A sheet of ZrSSe was studied in GFN1-xTB (tight binding), where its average in-plane Young's modulus Y_2D equals 45.14 N/m.

A two-dimensional crystal of SnSSe (in-plane ε_xx = ε_yy = +3%) was studied in LDA (remark: doubtful), where its E_vac − E_VBM equals 6.71 eV.

Lu3CuS3Te2 [P-62m] (+3% biaxial strain in the (10-10) plane) was studied in B3LYP, where its calculated minimum direct band gap equals 2.746 eV.

RbLiTa2O6 [Pmm2, #25] was studied in HSE06@PBE, where its calculated minimum direct band gap equals 4.164 eV.

Within r2SCAN, Sn3SeTe2 [P-3m1, #164] ((0001) in-plane biaxial strain of +2.4%) is found to have a volume per atom of 31.3 Å³ per atom.

Within r2SCAN, RhGe [Pnma] is found to have a longest Ge–neighbour distance in the first coordination sphere of 2.864 angstrom.

Within PET-MAD-S 1.6 (machine-learned potential), Ti4TaW3C4 [Cm, #8] ((001) in-plane biaxial strain of +2%) is found to have an elastic strain energy of 12.33 meV atom⁻¹ and an average in-plane stress (tensile positive) of 7.590 GPa.

HfTiRu2O8 [P2/m] (-1.2% uniaxial strain along [100]) was studied in PBEsol, where its calculated bandgap energy equals 0.00 eV.

Within PET-OMat-S (machine-learned potential), Cu3PS2Se2 [C2, #5] ([100]–[010] shear strain: +6.75%) (remark: without LO-TO splitting) is found to have an ω_max(Γ) of 426 1/cm.

Within PET-MAD-S 1.6+D3(BJ) (machine-learned potential), a two-dimensional crystal of SnGeS4 (+2% in-plane uniaxial strain perpendicular to the shortest lattice vector, other dimensions fixed) is found to have an elastic strain energy of 3.572 meV atom⁻¹ and a uniaxial stress as force per unit width (positive for tension) of 1.545 N/m.

Within PBE0, Mg2SnSiO6 [R3] (+3% biaxial strain in the (0001) plane) is found to have a calculated bandgap energy of 5.24 eV.

Within r2SCAN, Sr3HfTi2O9 [P4/mmm, #123] ((110) in-plane biaxial strain of -0.8%) is found to have a volume per atom of 12.5 Å³ per atom.